First-principles data

Formula & Symmetry & System & Functional & Remark & Electron work function [eV] \\
\hline
CoPt2Pd & P4/mmm & (110) surface, 3.8 Å film & HSE & doubtful: the run may have ended in a false, metastable or unconverged electronic or spin state & 5.25 \\
V-Pd compound V4Pd & Fmmm & (1 0 0) surface plane, film thickness 6.1 Å & GGA-PBEsol & - & 4.04 \\
barium lanthanum zinc silicide BaLaZn2Si2 & P-3m1 & (11-20) surface plane, film thickness 6.4 Å & r2SCAN+SOC & - & 3.36 \\
Mg-Pd-Bi compound Mg4Pd5Bi & P4/mmm & (1 0 1) surface plane, film thickness 9.5 Å & GGA-PBEsol & - & 3.85 \\